Computed values

## amorphous SiO₂ with an amorphous Hf₀.₅Zr₀.₅O₂ overlayer, Zr atom (bonded to 6 O at 2.01 to 2.47 Å; 4.5 Å from the defect's centre; 6.1 Å into the amorphous Hf0.5Zr0.5O2 from the interface) at interstitial H (charge -1; 3.0 Å into the amorphous Hf0.5Zr0.5O2 from the interface) in a stack
r²SCAN ΔSCF on HSE06 geometries results
remark: atoms' shifts narrowly missed their lab check; one small model of the interface
core-level Zr 3d binding-energy shift (relative to the same atom without the defect): -0.13 eV

## Si₂H₆ on Ru/Si-terminated RuSi(110) (CsCl type) with 14.4 Si/nm² precoverage, periodic surface cell of 0.97 square nanometres
RPBE//rev-vdW-DF2 results
remark: the same calculation in rev-vdW-DF2 missed its lab check on clean surfaces
adsorption energy (negative if bound): 0.20 eV

## am-In₂O₃, O atom (bonded to 4 In; 3.89 Å from the defect) at an O vacancy holding one H (charge +1; as H on metal; the missing O was bonded to 4 In; nearest metals In at 1.9 Å, In at 2.2 Å, In at 2.2 Å, In at 2.7 Å and In at 3.4 Å)
r²SCAN results
remark: not checked against measurements; a learned potential made the glass; without the cell's charged background, about 0.2 eV higher per unit of positive charge; with the core hole its sign may differ
initial-state O 1s binding-energy shift (relative to its element's mean in the defect-free film): -0.28 eV
initial-state O 1s binding-energy shift (relative to the same atom without the defect): -0.03 eV

## adsorbate-free Cu(111), O atom (bonded to C; O-C 1.17 Å; one of 6 alike) of intact adsorbed Co2(CO)8, adsorbed at an areal density of 1.14/nm²
PBEsol ΔSCF on r²SCAN+rVV10 geometries results
remark: its lab check passed, but had no case like this; at best metastable, as a reacted form is lower
core-level O 1s binding energy (from the Fermi level, calibrated to one measured line): 531.64 eV

## single-atom Mn on H-saturated diamond(111) (one H per top-layer C)
transition-state theory on r²SCAN+rVV10 results
remark: this method missed its lab check on barriers; the search for paths was incomplete; a saddle lies slightly off the traced path; the prefactor is assumed, and may be tenfold off; only a scale, as the barrier is under 3 kT
rate per path of hopping in the easiest direction (25 °C): 5.5e+12 s⁻¹
rate per path of hopping in the easiest direction (100 °C): 7.1e+12 s⁻¹
rate per path of hopping in the easiest direction (250 °C): 1e+13 s⁻¹
rate per path of hopping in the easiest direction (400 °C): 1.3e+13 s⁻¹

## free-standing (001) slab of antipolar orthorhombic (Pbca) Hf₀.₅Zr₀.₅O₂ with 6 cation layers, indices based on a 10.0 × 5.2 × 5.1 Å unit cell, alternating Hf/Zr layers, 2 NH substituted for O per 53 Å² on each side
LDA on r²SCAN+rVV10 geometries results
remark: not checked against measurements
surface energy (mean of both faces, relative to the crystal and free NH3 and H2O at 0 K): 2.6 J/m²
energy relative to the bulk monoclinic (P21/c) phase and free NH3 and H2O at 0 K: 736.5 meV per cation
energy of the crystal that it was cut from relative to the bulk monoclinic (P21/c) phase: 27.2 meV per cation

## a-InGaZnO (In:Ga:Zn = 2:1:2), Zn atom (neighbours O at 1.93, 1.94 and 1.97 Å; H at 1.63 Å; nearest metal Zn at 3.06 Å; 1.63 Å from the defect) at interstitial H (charge -1; as H on metal; nearest metals Zn at 1.6 Å, In at 1.9 Å, Ga at 3.4 Å, Zn at 3.5 Å and Zn at 3.5 Å)
r²SCAN ΔSCF results
remark: not checked against measurements; a learned potential made the glass; usually not the lowest form at this charge; without the cell's charged background, about 0.2 eV higher per unit of positive charge
core-level Zn 2p binding-energy shift (relative to its element's mean in the defect-free film): 0.27 eV

## the reaction Ru(OH)* + H* → Ru* + H2O* on Al/Ru-terminated RuAl(110)
harmonic transition-state theory on RPBE//rev-vdW-DF2 results
remark: the saddle is only one stage's, and another may be higher; DFT didn't follow the whole path
log10 of the forward rate constant in s⁻¹ (200 °C, per site at unit coverages): -3.4
log10 of the forward rate constant in s⁻¹ (300 °C, per site at unit coverages): -0.7
log10 of the forward rate constant in s⁻¹ (400 °C, per site at unit coverages): 1.2
log10 of the backward rate constant in s⁻¹ (300 °C, per site at unit coverages): 8.9

## solid W(C5H8N2)(CO)5 (C5H8N2 has SMILES Cn1[c-][n+](C)cc1), molecular crystal, space group Cc, 4 formula units per primitive cell, hypothetical packing copied from the Cr analogue
r²SCAN-D4//rev-vdW-DF2 results
remark: the same calculation in rev-vdW-DF2 missed its lab check on differences between like compounds; melting and decomposition are ignored; this method overstates metal-organics' vapor pressures, on average over tenfold
log10 of the vapor pressure in Pa (25 °C): -0.7
log10 of the vapor pressure in Pa (50 °C): 0.7
log10 of the vapor pressure in Pa (100 °C): 3.0
log10 of the vapor pressure in Pa (150 °C): 4.7
sublimation temperature at a vapor pressure of 1 Torr: 353 K

## bixbyite-structure Y₂O₃(111) fluorinated to 9.3 F per nm², etch step HCl(g) → Cl (on 1 Y) + H (on 1 O) (HCl splitting its H-Cl bond, starting over Y and O), in-plane supercell area: 1.94 nm2
r²SCAN+rVV10 results
remark: not checked against measurements; the surface has many forms, and lower ones may exist
reaction energy (from the separated reactants to the product): -1.70 eV

## (101) surface of α-cristobalite SiO₂ with 4.9 Q³ silanols per nm², reaction O-SnCl3* + H2O → O-SnCl2(OH)* + HCl (co-reactant's ligand exchange; following O-H* + SnCl4 → O-SnCl3* + HCl; the grafted Sn is bonded to one O of the surface), computational cell spanning 1.63 nm^2
transition-state theory on HSE06-D3(BJ)//r²SCAN+rVV10 with a CCSD(T) cluster correction results
remark: r2SCAN+rVV10 missed its lab check on barriers; the products lie above the transition state
log10 of the rate constant of crossing the barrier in s⁻¹ (from the adsorbed state, 400 °C): 5.4

## rhombohedral BaTiO₃, iron at an interstitial site
r²SCAN with HSE06 band edges results
remark: a lower state may be missing; less sure for a partly filled d or f shell; the host's gap is unsure
transition level above valence band (+4/+3): 0.93 eV
transition level below conduction band (+4/+3): 3.03 eV
transition level above valence band (+3/+2): 2.71 eV
transition level below conduction band (+3/+2): 1.25 eV
transition level above valence band (+2/+1): 3.15 eV
transition level below conduction band (+2/+1): 0.81 eV